DFT results

- I-42d MgSiAs2(110)/Cmc21 Bi2SiO5(110) stack: r²SCAN+rVV10 with HSE06 band edges Ev(MgSiAs2) - Ev(Bi2SiO5) 2.27 eV, Ec(MgSiAs2) - Ec(Bi2SiO5) 0.294 eV
- orthorhombic InSi4Zr4 [Immm]: r²SCAN formation enthalpy -0.7 eV/atom
- F-43m CdS(110) on Amm2 BaTiO3(010): r²SCAN+rVV10 ideal work of separation 1.17 J/m^2, minimum atom–atom distance between film and substrate 2.55 Å, interface dipole 1.03 eV
- trigonal InO6TeTl [P321]: r²SCAN bulk modulus K 147 GPa
- RhSi/BeTe(110) interface: r²SCAN γ_int 1.51 J/m^2
- Y/AlAs(110) interface: r²SCAN γ_int -2.20 J/m^2
- tetragonal Bi2CuSc4 [P-4m2]: r²SCAN+rVV10 (remark: the magnetic order is undecided) magnetic moment 0.2 Bohr magnetons per atom
- P63/mmc Ti(10-11) deposited on F-43m SiGe(110): r²SCAN+rVV10 with HSE06 band edges (remark: this method failed a lab check: a barrier's change between two metals on one substrate) n-type Schottky barrier 0.660 eV, p-type Schottky barrier 0.348 eV
- P63mc AlN(10-10)/P41212 SiO2(001) stack: r²SCAN+rVV10 with HSE06 band edges Ec(AlN) - Ec(SiO2) -0.405 eV
- Fm-3m CaSe(100) on Pm-3m SrZrO3(100), fit 2: r²SCAN+rVV10 ideal work of separation 0.845 J/m^2, minimum atom–atom distance between film and substrate 2.38 Å, interface dipole 0.511 eV
- Ta3MoNi2B4 [Amm2]: r²SCAN V/N 11 Å³/atom
- Cmcm NiB(111) on a P42/mnm SnO2(100) substrate, coincidence cell 2: r²SCAN+rVV10 minimum atom–atom distance between film and substrate 1.35 Å, interface dipole -0.933 eV
- Cmcm LaRh(111) on an I-42d CdSnAs2(110) substrate: r²SCAN+rVV10 (remark: this method failed a lab check: work of separation) ideal work of separation 1.96 J/m^2
- I4/mmm SnF4(001) on a P-4m2 Ga2AsP(001) [zincblende (100)] substrate: r²SCAN+rVV10 ideal work of separation 0.566 J/m^2, minimum atom–atom distance between film and substrate 2.08 Å, interface dipole 1.77 eV
- Fm-3m NaBr(100) on C2/c Li3TaO4(001): r²SCAN+rVV10 ideal work of separation 0.516 J/m^2, minimum atom–atom distance between film and substrate 2.38 Å, interface dipole 0.218 eV
- P63/mmc Ti3AlC2(0001) deposited on F-43m GaAs(111)A, coincidence cell 2: r²SCAN+rVV10 with HSE06 band edges (remark: this method failed a lab check: a barrier's change between two metals on one substrate) n-type Schottky barrier 0.558 eV, p-type Schottky barrier 0.748 eV